DFT results

wurtzite MgO with 5 Be for Mg in 16 formula units, one quasi-random cell, stress-free
functional: DFT (PBEsol)
remark: not checked against measurements; the wurtzite cell's phonons weren't tested
energy relative to the rock-salt phase: -0.7 meV per formula unit